First-principles data

When NbPd2 (space group Immm) is calculated with LDA, the density of states within about 0.2 eV of the Fermi level is 0.627 states/eV per atom and the mean Fermi velocity is 5.397 10⁵ m/s.
When Ti2Mo (space group Fmmm) is calculated with HISS, the density of states within about 0.2 eV of the Fermi level is 1.019 states/eV per atom and the mean Fermi velocity is 3.050 10⁵ m/s.
We ran LDA on tetragonal Ir2ZnGe (iridium zinc germanide) (space group #123) and found that its density of states within about 0.2 eV of the Fermi level is 0.377 states/eV per atom.
We ran r²SCAN on monoclinic Ta2Cu intermetallic (space group #11) and found that its density of states within about 0.2 eV of the Fermi level is 0.893 states/eV per atom.